Computed values

crystal & theory & remark & electron Schottky barrier [eV] & hole Schottky barrier [eV] \\
\hline
face-centered cubic Au(111)/cubic La$_{2}$Hf$_{2}$O$_{7}$(110) & r2SCAN+rVV10 with HSE06 band edges & this method failed a lab check: a barrier's change between two metals on one substrate & 3.10 & 2.81 \\
ScAg4 on 3C-SiC(110) & r2SCAN with HSE06 band edges & this method failed its lab check & 0.67 & 1.55 \\